DFT results

## PbBPF₁₀ in P6̄2m
PBE results
volume: 14.3 Å³/atom

## MgBe2As2 in P-3m1
LDA results
lowest optical phonon at the zone centre (negative if imaginary): 98.68 cm⁻¹
mean electronic relative permittivity: 10.65
long-wavelength refractive index (mean over directions): 3.264
birefringence (extraordinary less ordinary index): 0.049

## LaLuS₃ in C2/m
MACE-MPA-0 (machine-learned potential) results
remark: without LO-TO splitting
highest zone-center phonon frequency: 320 cm-1

## GaAlPSb in Cm
PBE+D3(BJ) results
hole mass (harmonic mean over directions): 0.462 m_e

## VMoSe₅ in I4mm
PBE results
volume: 36.1 Å³/atom

## YSc₃GaN₅ in R3m
MACE-MPA-0+D3(BJ) (machine-learned potential) results
lowest optical phonon at the zone centre (negative if imaginary): 89.81 cm⁻¹

## GeSi₂O₆ in C222
PBE results
lattice constant a: 5.168 Å
lattice constant b: 9.104 Å
lattice constant c: 5.698 Å
density: 2.785 g/cm³
mean distance to the nearest neighbour: 1.637 Å

## Bi₂Sb₂SeTe₂S₃, ultrathin sheet
PBE results
lattice constant a: 4.134 Å
lattice constant b: 7.131 Å
mean distance to the nearest neighbour: 2.801 Å
height between the outermost atoms: 7.478 Å

## Cd₂Sb₂Te₅ in P3̄m1, uniaxial strain ε = +2.25% along [112̄0]
PBE+D3(BJ) results
volume: 29.5 Å³/atom

## ScGeSbTe₄ in Cmme, under biaxial strain of +0.8% in the (001) plane
LDA results
volume: 29.4 Å³/atom

## LuAl₃O₆ in R3
HSE03 results
calculated band gap: 6.63 eV

## rock-salt TiN in Fm3̄m, under biaxial strain of +0.75% in the (001) plane
PBEsol results
calculated band gap: 0.00 eV
measured: unstrained TiN (rock-salt (B1), Fm-3m): band gap = 0 eV (a metal, no gap)